DFT results

Formula	Space group	Functional	Result	expt.
Li2BeO2	P-3m1	r²SCAN	crystal density 2.62 g/cm³; ΔE vs. competing phases 388 meV atom⁻¹; cohesion energy 4.53 eV/atom	-
monoclinic Zr-Rh compound Zr₂Rh	C2/m	r²SCAN	crystal density 7.97 g/cm³; ΔE vs. competing phases 7 meV atom⁻¹; cohesion energy 6.19 eV/atom; density of states at the Fermi level 1.16 per eV per atom	-
γ-WO₃	-	r²SCAN	calculated bandgap 2.04 eV	band gap 2.7 eV (n-type)
cubic Li-Zr-Cu compound LiZrCu₂	Fm-3m	r²SCAN	formation energy -0.02 eV/atom	-
monoclinic Mg₂SbN₃	C2/m	r²SCAN	formation energy -0.53 eV/atom	-
tetragonal Pt₂SeBr₂	I-4m2	r²SCAN	crystal density 8.23 g/cm³	-
orthorhombic CuC₄N₃	Fdd2	r2SCAN, of the electrons alone, at long wavelengths	optical refractive index 1.686; birefringence Δn 0.461	-
Cs2SiSb2	Ibam	r²SCAN	net magnetic moment μ 0.00 Bohr magnetons per atom	-